Calculated properties

With HSE06 hybrid DFT, we obtain for Sc2Te2Se [Cc] ([010], [001] shear strain component = +4.5%) a calculated electronic band gap of 1.19 eV.

With DFT (PBEsol), we obtain for KAlSiO4 [I-4] a calculated electronic band gap of 4.71 eV.

With BLYP, we obtain for Sr2AlIn3 [Cm] a N(E) within ~0.2 eV of EF of 0.341 states/eV per atom.

Calculations on LiAgAl2 [P4/mmm] with DFT-LDA yield a N(E) within ~0.2 eV of EF of 0.310 states/eV per atom and an average vF of 7.159 10⁵ m/s.

Calculations on CuAg [P4/nmm] with DFT-LDA yield a N(E) within ~0.2 eV of EF of 0.265 states/eV per atom.

Calculations on Na2Pb2S3 [C2/m] with HSE06 hybrid DFT yield a calculated minimum direct energy gap of 2.134 eV.

Calculations on FeB-type hafnium monosilicide [Pnma] ((100) in-plane biaxial strain of +1.5%) with LAK yield a N(E) within ~0.2 eV of EF of 0.200 states/eV per atom.

Calculations on MgBeZn2S4 [R3m] with DFT (PBEsol) yield a minimum optical phonon frequency ω_min at the Γ point (imaginary modes negative) of 56.24 cm⁻¹, a mean electronic dielectric constant ε∞ of 5.399, a long-wavelength index of refraction (isotropic average) of 2.324 and a linear birefringence (e-ray index minus o-ray index) of -0.009.